DFT results

Crystal  Case  Functional  Remark  Result
gaseous IrCl(PF3)  name: chloro(trifluorophosphine)iridium  ωB97X-D3(BJ)  -  Hirshfeld charge on the Ir atom 0.23 e; Hirshfeld charge on the Cl atom -0.30 e; Hirshfeld charge on the trifluorophosphine ligand 0.07 e; Hirshfeld spin population on the Ir atom 1.95; Hirshfeld spin population on the Cl atom 0.02; Hirshfeld spin population on the trifluorophosphine ligand 0.03
the reaction CH3CHC(O)CCHCHC* + O* → CH3CC(O)CCHCHC* + OH* on Ir(111)  -  harmonic transition-state theory on rev-vdW-DF2  this method missed its lab check on barriers  log10 of the forward rate constant in s⁻¹ (200 °C, per site at unit coverages) 1.3; log10 of the forward rate constant in s⁻¹ (300 °C, per site at unit coverages) 3.4; log10 of the forward rate constant in s⁻¹ (400 °C, per site at unit coverages) 4.9; log10 of the backward rate constant in s⁻¹ (300 °C, per site at unit coverages) 4.2
H* on clean TiC(100)  coverage of 0.82 nm⁻²  vdW-DF2  the same calculation in r2SCAN+rVV10 missed its lab check  adsorption energy (negative if bound) -2.73 eV; adsorption energy (against half a free H2 molecule) -0.29 eV
the gas-phase ion-pair formation e⁻ + GaMe2Br → GaMe2⁺ + Br⁻ + e⁻  -  B2GP-PLYP-D3(BJ)//ωB97X-D3(BJ)  not checked against measurements  thermochemical threshold energy at 0 K 6.77 eV